## NH2/NH-terminated amorphous Si3N4 (4.3 NH2/nm², 4.3 NH/nm²), reaction N-H* + Y(MeCp)3 → N-Y(MeCp)2* + MeCpH (Y(MeCp)3 = tris(methylcyclopentadienyl)yttrium), simulation cell cross-section 1.16 nm²
r2SCAN+rVV10 results
remark: one patch of a glass that a learned potential made; the reference surface relaxed to a lower form; the slab has a lower form
ZPE(TS) − ZPE(separated reactants): -0.10 eV

## 4H-SiC(0001) with 1 ML of H (one atop each surface Si), reaction Si-H* + RuO4 → Si-(RuO4·H)*, simulation cell cross-section 0.98 nm²
r2SCAN+rVV10 results
remark: on the hexagonally stacked one of this polytype's two terraces
ZPE(TS) − ZPE(separated reactants): -0.06 eV

## hydroxylated rutile SnO2(110) carrying 4.7 terminal OH per nm² and 4.7 bridging OH per nm², reaction O-H* + RuCp2 → O-Ru(C5H5)* + CpH (RuCp2 = bis(cyclopentadienyl)ruthenium), simulation cell cross-section 1.29 nm²
r2SCAN+rVV10 results
remark: other bonds change too; sensitive to the slab's thickness
ZPE(TS) − ZPE(separated reactants): 0.00 eV

## clean (111) surface of copper, reaction C4H3S* + H2O → thiophene + OH* at a full inhibitor layer of thiophene (bound by thiophene → C4H3S* + ½ H2; 4.7 per nm²), simulation cell cross-section 1.48 nm²
r2SCAN+rVV10 results
remark: the reference surface relaxed to a lower form; the surface rearranged as it relaxed
ZPE(TS) − ZPE(separated reactants): -0.04 eV